First-principles data

Crystal	Symmetry	System	Functional	Remark	Net spin on the atom (in its Voronoi cell) [electrons]
silicon	-	N interstitial, charge 0, spin 1/2, about Cs symmetry, nucleus: Si with 4 Si at 2.37 to 2.46 Å, 3.29 Å from the atom with the most spin	PBEsol on HSE06 geometries	-	0.049
4H-silicon carbide	-	O-O pair (O_C–O_C), 4H polytype, charge -1, spin 1/2, on the hexagonal site of C and the hexagonal site of C, about C1 symmetry, nucleus: Si with 3 C at 1.90 to 1.95 Å, 2.98 Å from the atom with the most spin	r2SCAN on HSE06 geometries	-	0.112
beta-Si3N4	P63/m	P on Si's site, charge -2, spin 1/2, about C1 symmetry, nucleus: Si with 4 N at 1.72 to 1.75 Å, 2.59 Å from the atom with the most spin	r2SCAN on HSE06 geometries	this charge is never the stable one	0.042
alpha-quartz silica	P3_221	B-C pair (B_Si–C_Si), charge 0, spin 1/2, about C1 symmetry, nucleus: Si with 4 O at 1.60 to 1.66 Å, 1.66 Å from the atom with the most spin	DD-PBE0 on HSE06 geometries	-	0.001
monoclinic hafnium oxide	P2_1/c	B dopant on a Hf site, charge +1, spin 1, about C1 symmetry, nucleus: Hf with 7 O at 2.02 to 2.34 Å, 4.03 Å from the atom with the most spin	PBEsol on HSE06 geometries	a lower, rearranged state exists	-0.010